Simulation summary

a regular Si-O bond near the interface of HfO2/SiO2 on the Si(110) surface (1.0 Å into the amorphous SiO2 from interface 1, the upper (110) face of Si against SiO2, total charge 0, reaction: among the atoms of Si-O + HF, a step that breaks O-H and F-H and forms O-H, Si-F, O-Hf and Si-F) was studied in DFT-r2SCAN (remark: one path at one site in one model; not checked against measurements), where its ΔEIS vs. neutral site + HF(g) equals -0.12 eV and its relative energy of the final state (zero: separated neutral site and HF gas molecule) equals 0.34 eV.
missing O atom near the interface of a Si4O5N2 film on Si(001) (1.9 Å into the amorphous Si4O5N2 from interface 1, total charge 0, reaction: Si-Si + HF → Si-F + H-Si) was studied in HISS (remark: one path at one site in one model; not checked against measurements), where its ΔEIS vs. neutral site + HF(g) equals 0.48 eV, its transition-state energy, ETS, with the bare neutral site and HF in the gas phase as the energy zero equals 1.28 eV and its relative energy of the final state (zero: separated neutral site and HF gas molecule) equals -1.17 eV.
a normal Al–O bond near the Al2O3/Ge interface on the (001) face (0.9 Å into the amorphous Al2O3 from interface 1, the upper (001) face of Ge against Al2O3, total charge 0, reaction: Al-O + HF → Al-F + H-O) was studied in DFT-HSE06 (remark: one path at one site in one model; not checked against measurements), where its ΔEIS vs. neutral site + HF(g) equals -0.25 eV.